Simulation summary

the aqueous cleavage of the Si-O bond of Si(NH2)(OH)2-OSiH3 (a cluster model of silicon oxynitride) by HO2⁻ (keeping its O-O bond) (associative pathway, 3 additional explicit waters, etchant concentration 1 mol/L) was studied in ωB97M-V/SMD//B3LYP-D4 (remark: this method missed its lab check), where its ΔG of the reactant complex vs. separated reactants (25 °C) equals -4.8 kJ/mol, its ΔG‡(TS1) vs. separated reactants (Si–O formation + H transfer, 25 °C) equals 40.0 kJ/mol, its free energy of intermediate 1 (adduct) at 25 °C with respect to the separated reactants equals 6.0 kJ/mol, its ΔG‡(TS2, H transfer) measured from the separated reactants at 25 °C equals 20.8 kJ/mol, its free energy of intermediate 2 (an adduct) with respect to the isolated reactants at 25 °C equals -2.4 kJ/mol and its free energy of the Si–O bond-forming transition state TS3 relative to the isolated reactants at 25 °C equals 30.3 kJ/mol. Within PBE0-D3(BJ)/SMD//B3LYP-D4, the aqueous cleavage of the Hf-N bond of Hf(OH)3-NH2 (a cluster model of the oxidised surface of a nitride of Hf) by acid hydrolysis with H3O⁺ (3 further explicit waters, etchant at 1 mol/L, hydrolysis) (remark: this method missed its lab check; includes the metal's uptake of water; the metal may hold too few waters) is found to have a ΔG of the reactant complex vs. separated reactants (25 °C) of -121.7 kJ/mol, a ΔG‡ (Hf–N cleavage, 25 °C, vs. separated reactants) of -71.5 kJ/mol and a product-complex free energy at 25 °C, referenced to the free reactants of -134.2 kJ/mol. the aqueous oxidation of the Ge-Ge bond of GeH2-Ge on an edge of a ten-atom cage cut from germanium and capped with H, as on a (100) face (a cluster model of germanium) by H2O2 (3 further explicit waters, etchant at 1 mol/L, one-step oxidation) was studied in ωB97M-V/SMD//B3LYP-D4 (remark: this method missed its lab check), where its ΔG of the reactant complex vs. separated reactants (25 °C) equals 22.4 kJ/mol and its product-complex free energy at 25 °C, referenced to the free reactants equals -314.9 kJ/mol. H$_{3}$O⁺-assisted hydrolysis of MoO$_{2}$(OH)–OMoO$_{2}$OH (a cluster mimicking MoO$_{3}$) at the Mo–O bond in water (extra explicit H2O: 3, etchant: 1 mol/L, reaction type: hydrolysis) was studied in ωB97M-V/C-PCM//B3LYP-D4 (remark: this method missed its lab check; includes the metal's uptake of water; the metal may hold too few waters; forms with a further bridge, which can be much lower, were left out), where its ΔG of the reactant complex vs. separated reactants (25 °C) equals 8.3 kJ/mol, its ΔG‡ (Mo–O cleavage, 25 °C, vs. separated reactants) equals 34.8 kJ/mol and its product-complex free energy at 25 °C, referenced to the free reactants equals 23.3 kJ/mol. H$_{3}$O⁺-assisted hydrolysis of ZrF$_{3}$–OZr(OH)$_{3}$ (a cluster mimicking ZrO$_{2}$) at the Zr–O bond in water (extra explicit H2O: 3, etchant: 1 mol/L, reaction type: hydrolysis) was studied in PBE0-D3(BJ)/SMD//B3LYP-D4 (remark: this method missed its lab check; includes the metal's uptake of water; the metal may hold too few waters; forms with a further bridge, which can be much lower, were left out), where its ΔG of the reactant complex vs. separated reactants (25 °C) equals -93.4 kJ/mol. the aqueous cleavage of the Si-N bond of Si(OSi(OH)3)(OH)2-NHSiH3 (a cluster model of nitride with silica on it) by H2PO4⁻ (3 further explicit waters, etchant at 1 mol/L, associative path) was studied in LC-ωPBE-D3(BJ)/SMD//B3LYP-D4 (remark: this method missed its lab check), where its ΔG of the reactant complex vs. separated reactants (25 °C) equals -8.6 kJ/mol, its relative Gibbs energy of TS1 (Si-O formation, 25 °C, separated reactants taken as zero) equals 36.3 kJ/mol, its ΔG$_{IM}$ relative to the sum of the isolated reactants (adduct intermediate, T = 25 °C) equals -14.8 kJ/mol, its relative free energy of TS2 at 25 °C (Si-N cleavage, separated reactants taken as zero) equals 0.0 kJ/mol and its product-complex free energy at 25 °C, referenced to the free reactants equals -44.2 kJ/mol. the aqueous cleavage of the Si-Si bond of SiF3-Si(SiH3)2GeH3 (a cluster model of SiGe) by water (3 further explicit waters, in pure water, associative path) was studied in ωB97M-V/SMD//B3LYP-D4 (remark: this method missed its lab check), where its ΔG of the reactant complex vs. separated reactants (25 °C) equals 23.1 kJ/mol, its ΔG‡(TS1) vs. separated reactants (Si–O formation + H transfer, 25 °C) equals 50.9 kJ/mol, its ΔG$_{IM}$ relative to the sum of the isolated reactants (adduct intermediate, T = 25 °C) equals 9.2 kJ/mol, its relative Gibbs energy of TS2 at 25 °C (Si-Si bond cleavage and 2 H transfers, separated reactants = 0) equals 72.4 kJ/mol and its product-complex free energy at 25 °C, referenced to the free reactants equals -77.9 kJ/mol. Si-Si oxidation in the Si(SiH$_{3}$)(OH)$_{2}$-SiH$_{3}$ silicon cluster model by Cl$_{2}$(aq) (microsolvated by 3 additional waters, 1 mol/L etchant, concerted oxidation) was studied in r²SCAN-D4/SMD//B3LYP-D4 (remark: this method missed its lab check), where its ΔG of the reactant complex vs. separated reactants (25 °C) equals 14.3 kJ/mol, its TS free energy vs. isolated reactants (2 new Si-Cl bonds, Si-Si and Cl-Cl cleaved) at 25 °C equals 36.6 kJ/mol and its product-complex free energy at 25 °C, referenced to the free reactants equals -401.1 kJ/mol. neutral Ge–O bond hydrolysis in Ge(OH)$_{3}$–OGe(OH)$_{3}$ (GeO$_{2}$ cluster model) in water (no extra explicit waters, [etchant] = 1 mol/L, direct path with no adduct formed) was studied in PBE0-D3(BJ)/SMD//B3LYP-D4 (remark: this method missed its lab check), where its ΔG of the reactant complex vs. separated reactants (25 °C) equals 3.6 kJ/mol, its TS ΔG relative to infinitely separated reactants, Ge-O bond formation, Ge-O bond cleavage and H transfer, 25 °C equals 100.2 kJ/mol and its product-complex free energy at 25 °C, referenced to the free reactants equals 11.0 kJ/mol. Within PBE0-D3(BJ)/SMD//B3LYP-D4, the breaking by water, helped by H$_{3}$PO$_{4}$, of the Si-Si bond of an edge SiH$_{2}$-Si on a ten-atom silicon cage capped with H (a (100)-face cluster model of silicon), in aqueous solution (with 3 extra water molecules treated explicitly, 1 mol L⁻¹ etchant, direct pathway involving no adduct) (remark: this method missed its lab check) is found to have a ΔG of the reactant complex vs. separated reactants (25 °C) of 33.1 kJ/mol, a ΔG‡(TS1) vs. separated reactants, Si-O forms, Si-Si breaks, 2 H transfers, 25 °C of 125.0 kJ/mol, a relative free energy of the post-cleavage intermediate carrying a new group on its center (25 °C, sum of isolated reactants set to zero) of 112.1 kJ/mol, a Gibbs free energy change from the isolated reactants to the second transition state (involving 2 H transfers) at 25 °C of 119.6 kJ/mol and a product-complex free energy at 25 °C, referenced to the free reactants of -1.3 kJ/mol. the reaction in which H$_{2}$O$_{2}$ in water oxidizes the indium–phosphorus bond of the InP model cluster In(OH)$_{2}$(H$_{2}$O)-PH$_{2}$ (no additional explicit water molecules, 1 M etchant, stepwise oxidation) was studied in ωB97M-V/SMD//B3LYP-D4 (remark: this method missed its lab check; includes the metal's uptake of water; the metal may hold too few waters), where its ΔG of the reactant complex vs. separated reactants (25 °C) equals 5.3 kJ/mol, its relative Gibbs energy of transition state 1 with respect to the separated reactants, 2 H transfers, at 25 °C equals 112.1 kJ/mol, its Gibbs energy of the first intermediate relative to the separated reactants, with the bond whole and no new group other than water on the metal, 25 °C equals 48.4 kJ/mol, its G$_{rel}$ of the second TS (H transfer and In–O bond formation, 25 °C, zero at the isolated reactants) equals 82.4 kJ/mol, its Gibbs free energy change at 25 °C from the separated reactants to the second intermediate, with the bond intact and a new non-water ligand on the metal center equals 42.1 kJ/mol and its product-complex free energy at 25 °C, referenced to the free reactants equals -313.6 kJ/mol. Within LC-ωPBE-D3(BJ)/SMD//B3LYP-D4, the aqueous cleavage of the Si-O bond of Si(OSiH3)(CH3)2-OSiH3 (a cluster model of a low-k organosilicate) by H2PO4⁻ (3 further explicit waters, etchant at 1 mol/L, associative path) (remark: this method missed its lab check) is found to have a ΔG of the reactant complex vs. separated reactants (25 °C) of 22.2 kJ/mol, a ΔG$_{IM}$ relative to the sum of the isolated reactants (adduct intermediate, T = 25 °C) of 76.4 kJ/mol, a Gibbs energy of the Si–O cleavage/H-transfer transition state TS2 at 25 °C relative to the reactants at infinite separation of 85.1 kJ/mol and a product-complex free energy at 25 °C, referenced to the free reactants of 15.0 kJ/mol. the aqueous oxidation of the Si-H bond of Si(SiH$_{3}$)$_{2}$(OH)-H (a cluster model of silicon) by H$_{2}$O$_{2}$ with F⁻ (3 more explicit waters, c(etchant) = 1 mol/L, etchant preassembled, oxidation in multiple steps) was studied in ωB97M-V/SMD//B3LYP-D4 (remark: this method missed its lab check), where its ΔG of the reactant complex vs. separated reactants (25 °C) equals 13.7 kJ/mol, its ΔG$_{IM}$ relative to the sum of the isolated reactants (adduct intermediate, T = 25 °C) equals 43.7 kJ/mol, its G(TS2) − G(separated reactants) for H–O bond making, Si–H and O–O bond breaking and H transfer at 25 °C equals 94.6 kJ/mol and its product-complex free energy at 25 °C, referenced to the free reactants equals -422.6 kJ/mol. the aqueous cleavage of the Ga-Sb bond of GaCl2(H2O)-SbH2 (a cluster model of GaSb) by H3PO4 (3 further explicit waters, etchant at 1 mol/L, a path on which the metal first binds the new group) was studied in ωB97M-V/SMD//B3LYP-D4 (remark: this method missed its lab check; includes the metal's uptake of water; the metal may hold too few waters), where its ΔG of the reactant complex vs. separated reactants (25 °C) equals 9.8 kJ/mol, its Gibbs energy of the first transition state relative to the separated reactants (Ga-O forms, Ga-O breaks and 2 H transfers, 25 °C) equals 34.0 kJ/mol, its Gibbs free energy at 25 °C of intermediate Int1 (after the metal binds a new ligand other than water, before bond cleavage) referenced to the infinitely separated reactants equals -13.4 kJ/mol, its Gibbs free energy change from the isolated reactants to the second transition state (involving 2 H transfers) at 25 °C equals 71.0 kJ/mol, its Gibbs free energy change at 25 °C from the separated reactants to the second intermediate, with the bond intact and a new non-water ligand on the metal center equals 29.7 kJ/mol and its Gibbs energy of the third transition state relative to the separated reactants (Ga-O forms and Ga-Sb breaks, 25 °C) equals 48.9 kJ/mol. aqueous-phase oxidative attack of H$_{2}$O$_{2}$ on the Ge–Ge bond of a Ge(GeH$_{3}$)(OH)F-GeH$_{3}$ cluster representing germanium (extra explicit H2O: 3, etchant: 1 mol/L, reaction type: multistep oxidation) was studied in LC-ωPBE-D3(BJ)/SMD//B3LYP-D4 (remark: this method missed its lab check), where its ΔG of the reactant complex vs. separated reactants (25 °C) equals 20.4 kJ/mol, its ΔG$_{TS1}$ vs. isolated reactants (Ge–O bond making plus 2 H transfers, T = 25 °C) equals 67.6 kJ/mol, its ΔG$_{IM}$ relative to the sum of the isolated reactants (adduct intermediate, T = 25 °C) equals 68.1 kJ/mol, its ΔG(isolated reactants → TS2) at 25 °C (Ge-O forms while Ge-Ge and O-O break in TS2) equals 139.6 kJ/mol and its product-complex free energy at 25 °C, referenced to the free reactants equals -359.5 kJ/mol. the aqueous oxidation of the Si-Si bond of Si(OH)2-Si on an edge of a ten-atom cage cut from silicon and capped with H, as on a (100) face (a cluster model of silicon) by ClO⁻ (3 further explicit waters, etchant at 1 mol/L, one-step oxidation) was studied in PBE0-D3(BJ)/SMD//B3LYP-D4 (remark: this method missed its lab check), where its ΔG of the reactant complex vs. separated reactants (25 °C) equals 8.4 kJ/mol, its Gibbs energy of the transition state relative to the separated reactants (2 Si-O bonds form, Si-Si breaks and O-Cl breaks, 25 °C) equals 39.1 kJ/mol and its product-complex free energy at 25 °C, referenced to the free reactants equals -464.2 kJ/mol. Zn–O cleavage by HCl(aq) in Zn(OH)(H$_{2}$O)$_{2}$–OSn(OH)$_{3}$ (In, Ga, Zn or Sn oxide model cluster, e.g. for IGZO or ITO) (with 3 extra waters treated explicitly, 1 mol L⁻¹ preassembled etchant, metal first coordinates the incoming group) was studied in r²SCAN-D4/SMD//B3LYP-D4 (remark: this method missed its lab check; includes the metal's uptake of water; the metal may hold too few waters; forms with a further bridge, which can be much lower, were left out), where its ΔG of the reactant complex vs. separated reactants (25 °C) equals -135.8 kJ/mol, its relative Gibbs energy of TS1 (Zn-Cl formation, 25 °C, separated reactants taken as zero) equals -128.8 kJ/mol, its free energy at 25 °C of the intermediate with the bond unbroken and a new non-aqua ligand on the metal centre, relative to the isolated reactants equals -158.4 kJ/mol, its relative free energy of TS2 at 25 °C (Zn-O cleavage, separated reactants taken as zero) equals -127.5 kJ/mol and its product-complex free energy at 25 °C, referenced to the free reactants equals -157.8 kJ/mol. Within ωB97M-V/C-PCM//B3LYP-D4, the aqueous cleavage of the Si-O bond of SiF-O at a corner of the cube Si8O12, whose other corners bear H (a cluster model of SiO2) by acid hydrolysis with H3O⁺ (3 further explicit waters, etchant at 1 mol/L, associative path) (remark: this method missed its lab check; probably too high, as the hydronium must stay beside the bond) is found to have a ΔG of the reactant complex vs. separated reactants (25 °C) of 47.5 kJ/mol, a relative Gibbs energy of TS1 (Si-O formation, 25 °C, separated reactants taken as zero) of 110.2 kJ/mol, a ΔG$_{IM}$ relative to the sum of the isolated reactants (adduct intermediate, T = 25 °C) of 108.5 kJ/mol, a Gibbs energy change from the separated reactants to transition state 2 (Si–O bond scission accompanied by 2 hydrogen transfers) at 25 °C of 109.3 kJ/mol and a product-complex free energy at 25 °C, referenced to the free reactants of 55.9 kJ/mol. Within PBE0-D3(BJ)/SMD//B3LYP-D4, the wet-etch step in which aqueous F⁻ breaks the Si-O bond of the SiGe cluster model SiH(GeH$_{3}$)$_{2}$-OH (associative pathway, 3 additional explicit waters, etchant concentration 1 mol/L) (remark: this method missed its lab check) is found to have a ΔG of the reactant complex vs. separated reactants (25 °C) of 16.6 kJ/mol, a relative Gibbs energy of TS1 (Si-F formation, 25 °C, separated reactants taken as zero) of 43.9 kJ/mol, a ΔG$_{IM}$ relative to the sum of the isolated reactants (adduct intermediate, T = 25 °C) of 29.7 kJ/mol and a product-complex free energy at 25 °C, referenced to the free reactants of 90.3 kJ/mol. Within ωB97M-V/C-PCM//B3LYP-D4, the NH$_{3}$-assisted aqueous-phase reaction GeH(GeH$_{3}$)(OH)-GeH$_{3}$ + H2O (Ge–Ge cleavage, Ge cluster model) (associative pathway, 3 additional explicit waters, etchant concentration 1 mol/L) (remark: this method missed its lab check) is found to have a ΔG of the reactant complex vs. separated reactants (25 °C) of 25.3 kJ/mol, a free energy of intermediate 1 (adduct) at 25 °C with respect to the separated reactants of 59.0 kJ/mol, a Gibbs free energy of TS2 (Ge–Ge bond cleavage) relative to the separated reactants at 25 °C of 101.2 kJ/mol, a Gibbs free energy of the second intermediate (bond cleaved, new group on the central atom) relative to the separated reactants at 25 °C of 86.9 kJ/mol, a free energy of the H-transfer transition state TS3 relative to the isolated reactants at 25 °C of 115.7 kJ/mol and a product-complex free energy at 25 °C, referenced to the free reactants of 20.0 kJ/mol. the reaction in which H$_{2}$O$_{2}$ in water oxidizes the germanium–sulfur bond of the GeS$_{2}$ model cluster GeH$_{2}$(OH)-SGeH$_{3}$ (extra explicit H2O: 3, etchant: 1 mol/L, reaction type: multistep oxidation) was studied in r²SCAN-D4/SMD//B3LYP-D4 (remark: this method missed its lab check), where its ΔG of the reactant complex vs. separated reactants (25 °C) equals 17.0 kJ/mol, its ΔG$_{rel}$ of the first saddle point vs. separated reactants, new S-O bond with O-O breaking, 25 °C equals 85.2 kJ/mol, its Gibbs energy of the first intermediate relative to the separated reactants (with the bond whole after the oxidant has split, 25 °C) equals -73.6 kJ/mol and its Gibbs free energy change from the isolated reactants to the second transition state (involving 2 H transfers) at 25 °C equals -71.2 kJ/mol. the aqueous oxidation of the Si-H bond of Si(SiH$_{3}$)(OH)$_{2}$-H (a cluster model of silicon) by H$_{2}$O$_{2}$ with F⁻ (3 more explicit waters, c(etchant) = 1 mol/L, etchant preassembled, oxidation in multiple steps) was studied in ωB97M-V/C-PCM//B3LYP-D4 (remark: this method missed its lab check), where its ΔG of the reactant complex vs. separated reactants (25 °C) equals 3.4 kJ/mol, its ΔG$_{TS1}$ vs. isolated reactants (Si–O bond making plus 2 H transfers, T = 25 °C) equals 90.7 kJ/mol, its ΔG$_{IM}$ relative to the sum of the isolated reactants (adduct intermediate, T = 25 °C) equals 34.8 kJ/mol and its product-complex free energy at 25 °C, referenced to the free reactants equals -438.7 kJ/mol. the oxidation of SiH(OH)$_{2}$-SiH$_{3}$ (a cluster analogue of silicon) at its Si-Si linkage by H$_{2}$O$_{2}$ plus NH$_{3}$ in aqueous media (3 more explicit waters, c(etchant) = 1 mol/L, etchant preassembled, oxidation in multiple steps) was studied in ωB97M-V/SMD//B3LYP-D4 (remark: this method missed its lab check), where its ΔG of the reactant complex vs. separated reactants (25 °C) equals 21.2 kJ/mol, its relative Gibbs energy of TS1 (Si-O formation, 25 °C, separated reactants taken as zero) equals 43.4 kJ/mol, its ΔG$_{IM}$ relative to the sum of the isolated reactants (adduct intermediate, T = 25 °C) equals 29.0 kJ/mol, its G(TS2) − G(separated reactants) at 25 °C (TS2: Si–O formation, Si–Si and O–O cleavage, 2 H transfers) equals 46.1 kJ/mol and its product-complex free energy at 25 °C, referenced to the free reactants equals -533.6 kJ/mol. Within ωB97M-V/SMD//B3LYP-D4, OH⁻-induced Si–Si cleavage of Si(SiH$_{3}$)(OH)$_{2}$-SiH$_{3}$ in water (cluster model for Si) (associative pathway, 4 additional explicit waters, etchant concentration 1 mol/L) (remark: this method missed its lab check) is found to have a ΔG of the reactant complex vs. separated reactants (25 °C) of -21.1 kJ/mol, a relative Gibbs energy of TS1 (Si-O formation, 25 °C, separated reactants taken as zero) of 31.9 kJ/mol, a free energy of intermediate 1 (adduct) at 25 °C with respect to the separated reactants of 9.3 kJ/mol, a Gibbs free energy of the second intermediate (bond cleaved, new group on the central atom) relative to the separated reactants at 25 °C of -20.9 kJ/mol, a free energy of the H-transfer transition state TS3 relative to the isolated reactants at 25 °C of -14.1 kJ/mol and a product-complex free energy at 25 °C, referenced to the free reactants of -127.1 kJ/mol.